Crystal & Functional & Equivalent oxide thickness (EOT) [nm] \\
\hline
lone Sn in HfO2, 2 nm on 1.3 nm of SiO2 & GGA-PBEsol & 1.75 \\